Task: estimate the r2SCAN+U result for Ba2La2CoTe2O12 [R-3].
Answer: bulk modulus K 108 GPa

Q: What does r2SCAN give for bismuth ruthenium oxide (Bi4Ru2O11) [P-1]?
A: The bulk modulus K is 107 GPa.

Q: What does r2SCAN give for calcium nickel aluminum silicide (CaNiAlSi2) [I-4m2]?
A: The bulk modulus K is 102 GPa.

Task: estimate the r2SCAN+U result for CuFeF6 [Fm-3m].
Answer: bulk modulus K 116 GPa

Q: What does r2SCAN give for intermetallic Zr2CuAg [P4mm]?
A: The bulk modulus K is 118 GPa.

Q: What does r2SCAN give for neptunium diboride [P6/mmm]?
A: The bulk modulus K is 160 GPa.

Q: What does r2SCAN+rVV10 give for UO2(H2AsO4)2·H2O [C2/c]?
A: The bulk modulus K is 36 GPa.

Q: What does r2SCAN give for intermetallic PdAu6In2 [C2/m]?
A: The bulk modulus K is 135 GPa.

Q: What does r2SCAN give for CsBe2(BO3)F2 [R32]?
A: The bulk modulus K is 59 GPa.

Task: estimate the r2SCAN result for WMnCo [Imma].
Answer: bulk modulus K 244 GPa

Task: estimate the r2SCAN result for intermetallic SrPd4Ga8 [I4/mmm].
Answer: bulk modulus K 102 GPa

Q: What does r2SCAN give for intermetallic MgNbIr2 [P4/mmm]?
A: The bulk modulus K is 175 GPa.

Q: What does r2SCAN give for La4Sn2O [P21/m]?
A: The bulk modulus K is 48 GPa.

Task: estimate the r2SCAN result for intermetallic LaCuAg [C2/m].
Answer: bulk modulus K 68 GPa

Task: estimate the r2SCAN result for Zr3Co2RhGa3 [P-62m].
Answer: bulk modulus K 149 GPa

Q: What does r2SCAN give for PtSi2 [C2/m]?
A: The bulk modulus K is 161 GPa.

Q: What does r2SCAN give for intermetallic MoNiRh2 [Pmmn]?
A: The bulk modulus K is 278 GPa.

Task: estimate the r2SCAN result for gadolinium nickel germanide (GdNiGe3) [Cmmm].
Answer: bulk modulus K 105 GPa

Task: estimate the r2SCAN+rVV10 result for C8H5F3N2 [P32].
Answer: bulk modulus K 11 GPa

Q: What does r2SCAN+rVV10 give for Ba2SeTe [Pmmn]?
A: The bulk modulus K is 36 GPa.

Task: estimate the r2SCAN result for NdIr3B2 [P6/mmm].
Answer: bulk modulus K 251 GPa

Task: estimate the r2SCAN result for intermetallic Fe4PdPt [F-43m].
Answer: bulk modulus K 190 GPa

Task: estimate the r2SCAN+U result for CFKMnO3 [P-6c2].
Answer: bulk modulus K 52 GPa

Task: estimate the r2SCAN+rVV10 result for nickel cobalt selenide (NiCo3Se8) [C2/m].
Answer: bulk modulus K 63 GPa

Q: What does r2SCAN give for intermetallic La2Ni16In [R3m]?
A: The bulk modulus K is 152 GPa.

Task: estimate the r2SCAN result for MgZrZn10 [Pmmm].
Answer: bulk modulus K 95 GPa

Task: estimate the r2SCAN result for intermetallic Ca2MgCu2 [Immm].
Answer: bulk modulus K 42 GPa

Q: What does r2SCAN give for HfSSb [C2/m]?
A: The bulk modulus K is 41 GPa.

Q: What does r2SCAN+rVV10 give for strontium calcium telluride (SrCaTe2) [R-3m]?
A: The bulk modulus K is 39 GPa.

Q: What does r2SCAN give for intermetallic Y2Pd2Au [P4/mbm]?
A: The bulk modulus K is 100 GPa.

Q: What does r2SCAN+U give for FeMn2O24P6V3 [P1]?
A: The bulk modulus K is 145 GPa.

Q: What does r2SCAN+rVV10 give for Ag3PTe4 [Pmn21]?
A: The bulk modulus K is 41 GPa.